DFT results

## clean monoclinic HfO2(001) slab, surface Hf atom (bonded to 5 O, and to 2 F of the adsorbate; 1.2 Å below the adsorbate-free surface's top heavy atom) beside reacted WF6 (split into F5OW (with O from the slab, on Hf) and F (on Hf)), surface coverage 0.95 nm⁻²
r2SCAN ΔSCF on r2SCAN+rVV10 geometries results
remark: its lab check passed, but had no case like this; the surface is metastable, as it has a lower form; other products may be lower; less sure for a transition metal in a compound
core-level Hf 4f7/2 binding-energy shift (relative to the substrate's own line): 0.49 eV
initial-state part of the Hf 4f7/2 shift (relative to the substrate's own line): 0.27 eV
final-state (screening) part of the Hf 4f7/2 shift (relative to the substrate's own line): 0.22 eV